DFT results

According to r²SCAN, a Zn atom (bonded to 4 O; 3.27 Å from the defect) at an O vacancy holding one H (charge +1; as H on metal; the missing O was bonded to 2 In and 2 Zn; nearest metals Zn at 1.9 Å, In at 2.1 Å, In at 2.2 Å, Zn at 2.7 Å and Zn at 3.4 Å) in amorphous In-Zn oxide (In:Zn = 1:2) (remark: such values missed their lab check; a learned potential made the glass; includes a lasting rearrangement of the glass) has a ⁶⁷Zn C_Q of 13.1 MHz and an EFG asymmetry parameter η of 0.65.
According to HSE06 on r²SCAN geometries, a Zn atom (bonded to 4 O; 2.61 Å from the defect) at interstitial H (charge -1; as H on metal; nearest metals In at 1.8 Å, Zn at 2.6 Å, In at 3.1 Å, Zn at 3.1 Å and Zn at 3.1 Å) in amorphous In-Zn mixed oxide with a molar In-to-Zn ratio of 1:1 (remark: such values missed their lab check; a learned potential made the glass; usually not the lowest form at this charge) has a ⁶⁷Zn C_Q of -24.6 MHz.
According to LAK on r²SCAN geometries, a Zn atom (bonded to 4 O; 3.97 Å from the defect) at interstitial H (charge -1; as H on metal; nearest metals Ga at 1.5 Å, Ga at 2.6 Å, Zn at 2.9 Å, Zn at 3.0 Å and Ga at 3.1 Å) in amorphous Ga-Zn mixed oxide with a molar Ga-to-Zn ratio of 1:2 (remark: such values missed their lab check; a learned potential made the glass; usually not the lowest form at this charge; includes a lasting rearrangement of the glass) has a ⁶⁷Zn C_Q of 35.9 MHz.
At the LAK on r²SCAN geometries level, a Zn atom (with a share of the trapped electrons; neighbours O at 1.97, 1.98 and 2.12 Å; nearest metal Zn at 2.49 Å; 1.86 Å from the defect) at an O vacancy (charge 0; the missing O was bonded to 1 Ga and 3 Zn; nearest metals Zn at 1.4 Å, Zn at 1.8 Å, Zn at 1.9 Å, Ga at 3.0 Å and Zn at 3.4 Å) in amorphous Ga-Zn oxide (Ga:Zn = 1:5) (remark: such values missed their lab check; a learned potential made the glass; includes a lasting rearrangement of the glass) shows a ⁶⁷Zn C_Q of 18.7 MHz and an EFG asymmetry parameter η of 0.75.
At the r²SCAN level, a Zn atom (bonded to 4 O at 1.96 to 2.15 Å) in amorphous In-Zn mixed oxide with a molar In-to-Zn ratio of 1:3 (undefected host, quenched structure no. 6) (remark: such values missed their lab check; a learned potential made the glass) shows a ⁶⁷Zn C_Q of 37.8 MHz and an EFG asymmetry parameter η of 0.55.
According to r²SCAN, a Zn atom (bonded to 4 O; 3.82 Å from the defect) at an O vacancy (charge +2; the missing O was bonded to 3 In and 1 Zn; nearest metals Zn at 2.2 Å, In at 2.4 Å, In at 2.5 Å, In at 2.6 Å and In at 3.0 Å) in amorphous In-Ga-Zn oxide (In:Ga:Zn = 5:1:3) (remark: such values missed their lab check; a learned potential made the glass) has a ⁶⁷Zn C_Q of -20.0 MHz and an EFG asymmetry parameter η of 0.47.
At the HSE06 on r²SCAN geometries level, a Zn atom (bonded to 4 O at 1.93 to 2.06 Å) in amorphous indium gallium zinc oxide with an atomic ratio of In:Ga:Zn = 2:3:1 (undefected host, quenched structure no. 8) (remark: such values missed their lab check; a learned potential made the glass) shows a ⁶⁷Zn C_Q of 19.5 MHz.
At the r²SCAN level, a Zn atom (bonded to 4 O; 3.33 Å from the defect) at an O vacancy (charge 0; the missing O was bonded to 2 In and 2 Zn; nearest metals In at 1.5 Å, Zn at 2.0 Å, In at 2.5 Å, Zn at 2.5 Å and Zn at 3.3 Å) in amorphous In-Zn mixed oxide with a molar In-to-Zn ratio of 1:5 (remark: such values missed their lab check; a learned potential made the glass; includes a lasting rearrangement of the glass) shows a ⁶⁷Zn C_Q of 20.4 MHz and an EFG asymmetry parameter η of 0.34.